CaScP (I4/mmm, No. 139) / r²SCAN / wavelength (dip in reflectance): 570 nm / reflectance (dip in reflectance): 21 %
MgSnBi2 (I-42d, No. 122) / r2SCAN+rVV10 / wavelength (dip in reflectance): 630 nm / reflectance (dip in reflectance): 35 %
LiPrSn (P6_3mc, No. 186) / r²SCAN / wavelength (dip in reflectance): 410 nm / reflectance (dip in reflectance): 36 %
Mg4Pd2CuAu (R-3m) / r²SCAN / wavelength (dip in reflectance): 550 nm / reflectance (dip in reflectance): 63 %